Calculated properties

Calculations on HfGeTi₂O₈ (space group P2, No. 3) (biaxial ε_∥ = +1.2%, (001) plane) with DFT-PBEsol yield a strain energy of 2.900 meV/atom and an avg. in-plane stress (+ = tension) of 3.443 GPa.
Calculations on NbWSi₄ (space group Amm2, No. 38) (biaxial ε_∥ = +1.5%, (010) plane) with PET-OMat-S (machine-learned potential) yield a strain energy of 5.674 meV/atom and an avg. in-plane stress (+ = tension) of 4.135 GPa.
With DFT-PBE, we obtain for GaAlSbBi (space group P3m1) (-1.5% biaxial strain in the (0001) plane) a strain energy of 4.604 meV/atom and an avg. in-plane stress (+ = tension) of -1.550 GPa.
With PET-MAD-S 1.6 (machine-learned potential), we obtain for VTaCSi (space group R3m, No. 160) (uniaxial strain ε = -1% along [0001]) a strain energy of 1.160 meV/atom and a uniaxial stress σ (positive in tension) of -2.967 GPa.